Q: What does HSE06 on r²SCAN geometries give for a knocked-on silicon atom in SiGe (F-43m, no. 216) (single 18.8 eV recoil event, 4 Ge nearest neighbours, 144-atom supercell at 0 K, initial velocity ~3° from [100] and 53° from the vector to one of those neighbours, aimed to miss the Ge atom 4.2 Å ahead by 1.8 Å) (remark: not checked against measurements)?
A: The energy stored in the relaxed damage is 8.07 eV.